First-principles data

formula	symmetry	case	theory	remark	surface energy per unit area [J/m2]	lab value
AlIn3ScN5(100) slab	Imm2	6.9 Å thin film	PBEsol	-	1.47	-
Cu3PdPt2(110) slab	P4/mmm	5.8 Å thin film	r²SCAN	-	1.92	-
CaIn2SnBi2	Pmc21	(110) surface, 12.7 Å film	HISS	doubtful: it includes the strain energy of another functional's geometry	0.41	-
CoMnO4(110) slab	Imma	8.0 Å thin film	r²SCAN	doubtful	1.16	-
ZnTe(11-20) slab	P6422	9.2 Å thin film	r²SCAN	-	0.40	ZnTe (F-43m): surface energy 0.56 J/m² ((110) face, fracture energy, fracture experiments)
Sc6Sb5Se(010) slab	C2/m	6.1 Å thin film	PBEsol	-	1.21	-
RbCuCl3	I4/mcm	(100) surface, 3.5 Å film	PET-OMat-S (machine-learned potential)	-	0.09	-
Al3CuRu2(110) slab	P4/mmm	8.6 Å thin film	HSE06	doubtful: it includes the strain energy of another functional's geometry	2.13	-
Au3Ag8	C2/m	(100) surface, 4.4 Å film	PBEsol	-	1.22	-
Zn4Pd2Pt3(11-20) slab	P-3m1	8.5 Å thin film	OFR2	doubtful: it includes the strain energy of another functional's geometry	1.49	-
MoTa2Ti6(0001) slab	P-3	11.2 Å thin film	r²SCAN	doubtful: it includes the strain energy of another functional's geometry	2.32	-
PbCa4Te5(001) slab	I4/mmm	15.8 Å thin film	PET-OMat-S (machine-learned potential)	-	0.30	-
AuPd2La(001) slab	Pmma	20.5 Å thin film	vdW-DF	doubtful: it includes the strain energy of another functional's geometry	1.06	-
TlCdLi2(110) slab	F-43m	4.8 Å thin film	MACE-MPA-0 (machine-learned potential)	-	0.51	-
NiYGeSi(001) slab	Cmcm	4.0 Å thin film	r²SCAN	-	1.45	-
FePt3Ni4	Immm	(010) surface, 5.6 Å film	LDA	doubtful: it includes the strain energy of another functional's geometry	2.94	-